Simulation summary

unimolecular rate theory on r²SCAN-D4//PBE0-D3(BJ) run on gaseous Al(iPr-amd)(C2H5)2, 10 Pa in 100 Pa of N2, iPr-amd: N,N'-diisopropylacetamidinate (remark: the same calculation in ωB97M-V missed its lab check on main-group rates) finished: log10 k_uni (k_uni in s⁻¹, summed over all one-step decomposition channels) at 100 °C = -15.5, log10 k_uni (k_uni in s⁻¹, summed over all one-step decomposition channels) at 200 °C = -9.5, log10 k_uni (k_uni in s⁻¹, summed over all one-step decomposition channels) at 300 °C = -5.4, log10 k_uni (k_uni in s⁻¹, summed over all one-step decomposition channels) at 400 °C = -2.0, onset temperature of one-step unimolecular decomposition, criterion k_tot = 0.01 s⁻¹ = 400 °C
DFT (LDA) run on cation–anion codoped Pca2₁ ZrO2 (Al on 6.25% of cation sites, F on 3.12% of anion sites), stress-free, one Zr30Al2O62F2 SQS, monodomain, 1 = long axis, 3 = polarization direction with fluorite as the nonpolar reference (remark: not checked against measurements) finished: stiffness coefficient C44 = 69 GPa, stiffness coefficient C55 = 66 GPa, stiffness coefficient C66 = 113 GPa
harmonic transition-state theory on rev-vdW-DF2 run on the reaction NiCl* → Ni* + Cl* on Al/Ni-terminated NiAl(110) precovered with 7.5 Al(CH3) per nm², 0.94 nm² cell (remark: this method missed its lab check on clean surfaces' barriers; the layer rearranges into a higher form than its reference, and a lower one may exist; an adsorbed state may be short-lived; the barrier may be too high, as the path starts above the reactants' lowest state; may be too fast, as any rise to the separated fragments isn't counted; a reactant or product has no intact minimum) finished: log10 k_f(200 °C) in s⁻¹ = 4.2, log10 k_f(300 °C) in s⁻¹ = 5.7, log10 k_f(400 °C) in s⁻¹ = 6.7
PBEsol on r²SCAN+rVV10 geometries run on substrate-free HfO2 film 8 cation layers thick, cut parallel to the (100) plane of the tetragonal P42/nmc crystal, H2O adsorbed on both surfaces at 3 per 37 Å² each, indexed to lattice parameters 3.6, 3.6 and 5.2 Å (remark: not checked against measurements; it may have no barrier to the lower form; some molecules are loosely bound and turn easily; sensitive to the arrangement of H; only metastable) finished: absolute vacuum-level difference between the two surfaces = 0.01 eV
RPBE//rev-vdW-DF2 run on dissociation of adsorbed MoOF into adsorbed MoO and F on Mo(321) (remark: this method puts whole depositions too far uphill) finished: energy of reaction with all species adsorbed separately = -0.58 eV
DFT-r2SCAN run on low-density non-crystalline InGaZnO4 (mass density 5.24 g/cm³), O atom (bonded to 2 Ga and 1 Zn; 3.03 Å from the defect) at an O vacancy holding one H (charge +1; as H on metal; the missing O was bonded to 2 Ga and 1 Zn; nearest metals Ga at 1.7 Å, Ga at 1.8 Å, Zn at 3.4 Å, Ga at 3.9 Å and In at 3.9 Å) (remark: not checked against measurements; a learned potential made the glass; without the cell's charged background, about 0.2 eV higher per unit of positive charge; with the core hole its sign may differ) finished: initial-state O 1s core-level shift (CLS) from the mean O binding energy in the defect-free film = 0.13 eV, initial-state chemical shift of the O 1s XPS binding energy from the same atom's defect-free value = 0.15 eV
rev-vdW-DF2 run on surface-bound CO layer on (010)-oriented ScSi with scandium–silicon termination (unit cell with c < a < b), 1.16 nm² of surface per periodic cell (remark: the surface itself rearranges) finished: Φ(θ = 10.3 nm⁻²) = 5.22 eV, average net Bader charge on each adsorbate at 10.3 nm^-2 = -0.97 e
ωB97M-V//ωB97X-D3(BJ) run on unimolecular decomposition AlBr2I⁻ → I + AlBr2⁻ in vacuum (remark: not checked against measurements) finished: dissociation energy (T = 0 K) = 2.32 eV
TASK run on Si on C's site near the interface of SiO2 on 4H-SiC(11-20), 2.0 Å into the 4H-SiC from interface 2, at a site bonded to 4 Si (remark: one site in one model; a metastable level in HSE06; includes a wider rearrangement of the stack; not converged with the cell's size; its depth differs with its charge; the same calculation in HSE06 missed its lab check) finished: defect level (+2/+1) above E_V of 4H-SiC = 0.71 eV
DFT-r2SCAN run on quartz (O2Si) (No. 154), vacant O site neighboring an Al-for-Si substitution, q = -1 (remark: such values missed their lab check; the frozen core may make Si's shifts 10 to 20% too large) finished: Si 2p binding energy shift relative to defect-free bulk in the initial-state approximation (single atom 1.9 Å from the defect centre) = -1.77 eV, Si 2p binding energy shift relative to defect-free bulk in the initial-state approximation (single atom 3.3 Å from the defect centre) = -1.30 eV, initial-state ΔE_B(Si 2p), defective minus perfect crystal, for a single atom 3.5 Å from the defect centre (lower signed value of 2 site types there) = -1.32 eV, initial-state chemical shift of the silicon 2p binding energy, referenced to the perfect lattice, for the atom with the higher value of 2 distinct kinds lying 3.5 Å from the centre of the defect = -1.20 eV, Si 2p binding energy shift relative to defect-free bulk in the initial-state approximation (single atom 3.8 Å from the defect centre) = -0.83 eV
transition-state theory on rev-vdW-DF2//r²SCAN+rVV10 run on amorphous Si3N4 with 4.3×10¹⁴ cm⁻² NH2 and 4.3×10¹⁴ cm⁻² NH, reaction N-H* + Ru(EtCp)2 → N-Ru(EtCp)* + EtCpH (Ru(EtCp)2 = bis(ethylcyclopentadienyl)ruthenium) at a full inhibitor layer of trichloro(propyl)silane (bound by Si(nPr)Cl3 + H* → SiC3H7Cl2* + HCl; 2.6 per nm²), less one molecule per cell,, 1.16 nm² periodic slab, gas held at 10 Pa (remark: not checked against measurements; its edge-sharing tetrahedra may be unusually reactive; one patch of a glass that a learned potential made; the slab has a lower form; with estimated vibrations) finished: log10 of the net rate per site in s⁻¹ at 150 °C, for this reaction in the absence of competing ones = -37.1, log10 of the net rate per site in s⁻¹ at 250 °C, for this reaction in the absence of competing ones = -30.3, log10 of the net rate per site in s⁻¹ at 350 °C, for this reaction in the absence of competing ones = -25.7
rev-vdW-DF2 run on Ni(iPr-dad)2 adsorbed on Ni/Si-terminated NiSi(111), iPr-dad: 1,4-diisopropyl-1,4-diazabutadiene (remark: this method missed its lab check on binding energies) finished: adsorption free energy in the harmonic approximation at 200 °C and 10 Pa = -0.21 eV, adsorption free energy in the harmonic approximation at 300 °C and 10 Pa = 0.13 eV, adsorption free energy in the harmonic approximation at 400 °C and 10 Pa = 0.46 eV
PBEsol + defect scattering theory run on Ag (No. 225), W on a lattice site (remark: it's magnetic in only some functionals; its electronic state is unsure) finished: dρ_0/dc (c → 0) = 19.7 μΩ cm per at.%
DFT-HSE06 run on orthorhombic Hf0.5Zr0.5O2(100) on amorphous SiO2, Zr atom (bonded to 7 O at 2.02 to 2.33 Å; 1.0 Å into the orthorhombic Hf0.5Zr0.5O2 from the interface) in a stack (remark: one small model of the interface; the alloy is an ordered stand-in) finished: ground-state intrinsic atomic orbital (IAO) charge on the zirconium atom = 1.66 e
transition-state theory on r²SCAN+rVV10 run on pristine (100) surface of TiN, reaction MoCl5 → MoCl4* + Cl* at a full inhibitor layer of pyridine (bound by pyridine → C5H4N* + ½ H2; 4.5 per nm²), 1.78 nm² periodic slab, gas held at 10 Pa (remark: not checked against measurements; each molecule is taken to wait as the bound ion; from a constrained structure, not a true saddle; the top may be a constrained point on the way into the layer; with estimated vibrations) finished: log10 of the reverse rate constant in s⁻¹ at 400 °C = 5.1
r²SCAN with HSE06 band edges run on rutile F2Mg (No. 136), O in an interstitial position, at the chemical-potential limit giving the lowest formation energy, Δμ(O) = -1.1 eV (elemental reference) (remark: a lower state may be missing; the guest may have taken a host atom's site; not checked against measurements) finished: E_f(q = -2, E_F = E_VBM) = 15.24 eV
rev-vdW-DF2//r²SCAN+rVV10 run on clean Ru(0001) surface after uptake of 7.9 N atoms/nm², reaction 1/2 N2(g) → N(surface), simulation cell with a 0.76 nm² cross-section parallel to the surface (remark: r2SCAN+rVV10 missed its lab check) finished: avg. reaction energy, zero to current coverage = -0.68 eV, coverage-averaged reaction energy, 5.3 nm⁻² → this coverage = -0.18 eV
DFT-PBEsol run on Si(111), with one H on each top Si atom, band of the symmetric C-H stretch of CH3 bonded to C (3 modes per cell) at the reacting site after the step Si-H* + Hf(NEtMe)4 → Si-Hf(NEtMe)3* + HNEtMe, 1.2 nm² cell (remark: not checked against measurements; the product may have lower forms; rough, from few k-points) finished: per-cell infrared absorption intensity summed over x and y in the surface plane = 140 km/mol
DFT-HSE06 run on stack of monoclinic HfO2(010) between W(110) electrodes, interface no. 2 (remark: one small model of the interface; this method failed its lab check on electron barriers) finished: energy separation of the Fermi level above the oxide valence band maximum = 3.84 eV
detailed balance with unit sticking on rev-vdW-DF2 run on CH3 adsorbed on Rh(211) (remark: this method missed its lab check on binding energies) finished: log10 k_des (s⁻¹) at 200 °C = -8.8, log10 k_des (s⁻¹) at 300 °C = -4.5, log10 k_des (s⁻¹) at 400 °C = -1.4
HSE06 on r²SCAN geometries run on amorphous In-Ga-Zn oxide (In:Ga:Zn = 1:3:6), O atom (bonded to 2 Ga and 2 Zn at 1.85 to 2.28 Å), defect-free, quenched sample 1 (remark: such values missed their lab check; a learned potential made the glass) finished: C_Q(¹⁷O) = 4.12 MHz
RPBE run on rock-salt TiC (Fm-3m), Hf on Ti's site (remark: not checked against measurements) finished: elastic dipole P, with P_ij = P δ_ij (positive for expansion of the host) = 8.0 eV
transition-state theory on rev-vdW-DF2//r²SCAN+rVV10 (no better than guessing on published processes) run on bare Cu(111) vs. β-Si3N4(0001), σ(OH) = 6.0 nm⁻², σ(NH) = 6.0 nm⁻², initial uptake of HfCl4 after the inhibitor pyridine (100 Pa; a full layer wherever it stays), P_prec = 10 Pa (remark: this method missed its lab check on sticking probabilities; first steps on ideal surfaces, not a film's selectivity; the limits are for a further step that takes 1 s or no time; the slab has a lower form; this approach missed its lab check on selectivity; uptake on Cu(111) is rough; uptake on hydroxylated Si3N4 may be too low) finished: lower limit of log10 of the uptake rate on Cu(111) over that on hydroxylated Si3N4 at 150 °C = -8.8, lower limit of log10 of the uptake rate on Cu(111) over that on hydroxylated Si3N4 at 250 °C = -1.8, lower limit of log10 of the uptake rate on Cu(111) over that on hydroxylated Si3N4 at 350 °C = -3.3, upper limit of log10 of the uptake rate on Cu(111) over that on hydroxylated Si3N4 at 150 °C = 9.2, upper limit of log10 of the uptake rate on Cu(111) over that on hydroxylated Si3N4 at 250 °C = 8.4, upper limit of log10 of the uptake rate on Cu(111) over that on hydroxylated Si3N4 at 350 °C = 7.7
r²SCAN ΔSCF on r²SCAN+rVV10 geometries run on clean m-ZrO2(-111), surface Zr atom (bonded to 6 O, and to Cl of the adsorbate; 1.0 Å below the adsorbate-free surface's top heavy atom; one of 2 alike) beside intact adsorbed MoO2Cl2, θ = 0.75 nm⁻² (remark: its lab check passed, but had no case like this; at best metastable, as a reacted form is lower; less sure for a transition metal in a compound) finished: binding energy offset of the zirconium 3d5/2 photoemission peak from the substrate's own peak = 0.06 eV, initial-state component of the Zr 3d5/2 binding energy shift with respect to the substrate line = 0.04 eV, Zr 3d5/2 final-state shift vs. the substrate line = 0.02 eV
transition-state theory on r²SCAN+rVV10 run on amorphous carbon-doped silicon oxide (SiCOH) with a methyl/Si molar ratio of two thirds (represented by Si27C18O45H54), reaction Si-CH3 + H2S → Si-SH + CH4 of one molecule with one Si-CH3 bond, for one 1.83 Å Si–C bond selected for low transition-state energy, attacked Si coordinated by 3 O and 1 C, leaving C by 3 H and 1 Si, at 111°, 111° and 111° to the breaking bond (remark: not checked against measurements; the glass is a bond-switching model; may be several orders of magnitude too high; no tunnelling or back reaction) finished: common logarithm of the rate constant in s⁻¹ at T = 25 °C, given a molecule neighboring the bond = -24.0, lg r at 25 °C (reaction frequency r per bond in s⁻¹, gas uptake equilibrated at 1 bar) = -29.1
LAK on r²SCAN geometries run on Ga2O3 (amorphous), O atom (bonded to 3 Ga at 1.85 to 1.92 Å), pristine structure from quench run 3 (remark: such values missed their lab check; a learned potential made the glass) finished: C_Q(¹⁷O) = 4.29 MHz
ωB97M-V/C-PCM//B3LYP-D4 run on aqueous cleavage of the Si-As bond of SiH2(OH)-AsH2 (a cluster model of arsenic-doped silicon) by F⁻, 3 extra explicit H2O, [etchant] = 1 M, associative pathway (remark: this method missed its lab check; the change with temperature is unreliable) finished: per-bond log10 TST rate (rate in s⁻¹) for 1 M etchant at T = 80 °C = 5.9
r²SCAN with HSE06 band edges run on CuAu-ordered AlAs2Ga (No. 115), P-for-Al substitution, ordered phase of the alloy, optimal growth conditions for incorporation, chemical potentials of -0.24 eV (P) and -1.25 eV (Al) relative to their elemental references (remark: the defect may not keep this charge in a larger cell; not checked against measurements) finished: E_f(q = -2, E_F = E_VBM) = 6.01 eV, E_f(q = -3, E_F = E_VBM) = 8.54 eV
r²SCAN+rVV10 run on free-standing (011) slab of polar orthorhombic (Pca21) Hf0.5Zr0.5O2 with 8 cation layers, c-axis polarization, alternating hafnium and zirconium planes, uptake of 1 NH2⁻ per 37 Å² on the positive face and as many H⁺ on the negative face (remark: not checked against measurements) finished: layer-resolved ECoN, cation layer 1 from the positive (P+) polar surface = 5.6, layer-resolved ECoN, cation layer 2 from the positive (P+) polar surface = 6.5, layer-resolved ECoN, cation layer 3 from the positive (P+) polar surface = 6.8, layer-resolved ECoN, cation layer 4 from the positive (P+) polar surface = 6.7, layer-resolved ECoN, cation layer 5 from the positive (P+) polar surface = 6.7, layer-resolved ECoN, cation layer 6 from the positive (P+) polar surface = 6.7
ωB97X-D3(BJ) run on gaseous NiCl2(SMe2), name: dichloro(dimethyl sulfide)nickel finished: q_Hirshfeld(Ni) = 0.29 e, Hirshfeld net atomic charge on each chlorine = -0.29 e, Hirshfeld charge on the dimethyl sulfide ligand = 0.29 e, Hirshfeld spin population on the Ni atom = 1.64, Hirshfeld spin population ρ_spin of each Cl = 0.12, Hirshfeld spin population on the dimethyl sulfide ligand = 0.12
PW6B95-D3(BJ)//ωB97X-D3(BJ) run on reactant complex of the gas-phase reaction Ru(cyclo[CHCHCHCHN])(EtCp) + Si(OH)4 → Ru(cyclo[CHCHCHCHN])(OSi(OH)3) + EtCpH, singlet; second reactant: a molecular model of a silanol, in a model with no Si-H; surface modeled: silica; EtCpH: 1-ethylcyclopentadiene (remark: not checked against measurements) finished: enthalpy relative to the separated reactants at 298 K = -49.2 kJ mol⁻¹
rev-vdW-DF2 run on the reaction SiI3N(C(CH3)(NCH(CH3)2))(CH(CH3)2)* → iPr-amd* + SiI3* on Si-terminated CoSi2(111), iPr-amd: N,N'-diisopropylacetamidinate (remark: this method missed its lab check; a lower, chelated state may have been missed) finished: E_a from the adsorbed reactant = 2.03 eV